Simulation summary

[r2SCAN+rVV10] AgHgSI (Pmma, orthorhombic): bulk over shear modulus = 4.90, longitudinal sound speed = 2.41 km/s, transverse sound speed = 0.96 km/s, mean sound speed = 1.09 km/s, Debye temperature = 106 K, minimum lattice thermal conductivity = 0.26 W/(m K)
[r²SCAN] Ca3Ag3Al8 (Immm) (remark: metallic, and in good metals electrons carry most of the heat): bulk over shear modulus = 1.46, longitudinal sound speed = 5.79 km/s, transverse sound speed = 3.46 km/s, mean sound speed = 3.83 km/s, Debye temperature = 419 K, minimum lattice thermal conductivity = 0.96 W/(m K)
[r2SCAN+U] barium manganese iron oxide BaMn3Fe3O11 (Cmcm, orthorhombic): bulk over shear modulus = 2.03, longitudinal sound speed = 7.30 km/s, transverse sound speed = 3.98 km/s, mean sound speed = 4.44 km/s, Debye temperature = 598 K, minimum lattice thermal conductivity = 1.7 W/(m K)
[r2SCAN+rVV10] Ba4RhAg intermetallic (C2/c, monoclinic) (remark: metallic, and in good metals electrons carry most of the heat): bulk over shear modulus = 2.61, longitudinal sound speed = 2.08 km/s, transverse sound speed = 1.05 km/s, mean sound speed = 1.17 km/s, Debye temperature = 101 K, minimum lattice thermal conductivity = 0.20 W/(m K)